First-principles data

| crystal | space group | case | theory | remark | result |
|---|---|---|---|---|---|
| cubic CaTiO₃ | Pm3̄m, no. 221 | at a pressure of 8 GPa | PBEsol+U | without LO-TO splitting | ω_max(Γ) 695 cm^-1 |
| CuPt-ordered In₀.₅Ga₀.₅P | R3m, no. 160 | - | GGA-PBEsol | - | cell volume per atom 22.7 A^3/atom |
| MnFe₅ intermetallic | P3̄m1, no. 164 | +1.5% biaxial strain parallel to (0001) | GGA-PBEsol | - | DOS within ~0.2 eV of EF 1.079 states/eV per atom; electron spin polarization in an energy window around EF 46.41 %; maximum local spin moment 2.128 Bohr magnetons; mean in-plane stress σ∥ (positive = tensile) 7.002 GPa |
| K4NiCo2O6 | C2/m | - | PBE+U | - | net magnetization 0.00 μB per atom |
| zirconium iodide ZrI₄ | P2/c, no. 13 | uniaxially strained by +1.2% along [100] | PBE+D3(BJ) | - | total energy per atom referenced to zero strain 0.210 meV/atom; stress along the uniaxial loading direction (positive for tension) 0.174 GPa |
| InB5N6 | Cm | - | r2SCAN meta-GGA | - | mean distance between the boron site and the 4 closest atoms 1.669 Å |
| calcium cadmium chloride CaCdCl₄ | P2/m, no. 10 | - | HSE06@PBE | - | calculated lowest direct band-gap energy E_dir 5.133 eV |
| hcp Co | - | - | PET-OMat-S (machine-learned potential) | - | lowest ω_opt(Γ) (< 0 if imaginary) 153.9 cm^-1 |
| hafnium tin oxide HfSn₃O₈ | C2/m, no. 12 | - | GGA-PBE | - | mean distance between the tin site and the 6 closest atoms 2.090 Å |
| CoAg intermetallic | P6̄m2, no. 187 | NM calculation | SCAN | - | energy difference ΔE relative to the calculation started from ferromagnetic (FM) order 895.5 meV per Co atom |
| strontium hafnium ruthenium oxide Sr₂HfRuO₆ | P4/mmm, no. 123 | at a pressure of 5 GPa | GGA-PBEsol | - | cell volume per atom 12.5 A^3/atom |
| calcium silver gallium antimonide CaAgGaSb₂ | P3m1, no. 156 | biaxially strained by +2% in the (0001) plane, cell otherwise fixed | MACE-MPA-0 (machine-learned potential) | - | total energy per atom referenced to zero strain 6.507 meV/atom; mean in-plane stress σ∥ (positive = tensile) 1.798 GPa |